Q: What does G0W0 with the Bethe-Salpeter equation (from r2SCAN) give for rhombohedral LaH2Br (R-3m) (remark: estimated for the indirect exciton, with the direct one at 3.83 eV)?
A: The calculated optical gap E_opt from G_0W_0 plus the Bethe-Salpeter equation is 3.71 eV.

Q: What does G0W0 with the Bethe-Salpeter equation (from r2SCAN) give for hexagonal Ca(SH)Br (P63mc)?
A: The calculated optical gap E_opt from G_0W_0 plus the Bethe-Salpeter equation is 5.73 eV and the lowest direct exciton energy (G0W0+BSE) is 5.73 eV.

Task: estimate the G0W0 with the Bethe-Salpeter equation (from r2SCAN) result for monazite-type calcium selenate.
Answer: calculated optical gap E_opt from G_0W_0 plus the Bethe-Salpeter equation 5.96 eV, lowest direct exciton energy (G0W0+BSE) 5.96 eV and calculated excitonic binding energy entering the optical bandgap 1.23 eV

Task: estimate the G0W0 with the Bethe-Salpeter equation (from r2SCAN) result for cubic sodium tungstate (Fd-3m).
Answer: calculated optical gap E_opt from G_0W_0 plus the Bethe-Salpeter equation 5.42 eV, lowest direct exciton energy (G0W0+BSE) 5.42 eV and calculated excitonic binding energy entering the optical bandgap 2.37 eV

Task: estimate the G0W0 with the Bethe-Salpeter equation (from r2SCAN) result for rhombohedral potassium bromate (R3m).
Answer: calculated optical gap E_opt from G_0W_0 plus the Bethe-Salpeter equation 5.54 eV, lowest direct exciton energy (G0W0+BSE) 5.54 eV and calculated excitonic binding energy entering the optical bandgap 1.34 eV

Task: estimate the G0W0 with the Bethe-Salpeter equation (from r2SCAN) result for tetragonal tribarium silicate (I4/mcm).
Answer: calculated optical gap E_opt from G_0W_0 plus the Bethe-Salpeter equation 5.07 eV, lowest direct exciton energy (G0W0+BSE) 5.10 eV and calculated excitonic binding energy entering the optical bandgap 0.66 eV

Q: What does G0W0 with the Bethe-Salpeter equation (from r2SCAN) give for hexagonal ScHBr2 (P63/mmc) (remark: estimated for the indirect exciton, with the direct one at 4.04 eV)?
A: The calculated optical gap E_opt from G_0W_0 plus the Bethe-Salpeter equation is 3.86 eV.

Q: What does G0W0 with the Bethe-Salpeter equation (from r2SCAN) give for BaSi6ON8 (Pnnm) (remark: estimated for the indirect exciton, with the direct one at 5.40 eV)?
A: The calculated optical gap E_opt from G_0W_0 plus the Bethe-Salpeter equation is 5.28 eV.